Formula & Case & Method & Result \\
\hline
Pca2₁ HfO₂ with 6.25% In on cation sites, compensated by vacancies on 1.56% of O sites & (001) growth plane, -2% biaxial strain, disorder represented by a single quasi-random Hf₃₀In₂O₆₃ supercell & r²SCAN+rVV10 & mean Born charge of indium 3.60 e; mean Born charge of hafnium 5.18 e; mean Born charge of oxygen -2.58 e \\
monoclinic Hf₀.₅Zr₀.₅O₂, space group P21/c, with In on 3.12% and Ta on 3.12% of cation sites & relaxed lattice parameters and positions (zero stress), one Hf₁₅Zr₁₅InTaO₆₄ SQS, no configurational averaging & r²SCAN+rVV10 & mean Born charge of indium 3.68 e; mean Born charge of hafnium 5.19 e; mean Born charge of zirconium 5.25 e; mean Born charge of tantalum 6.23 e; mean Born charge of oxygen -2.60 e \\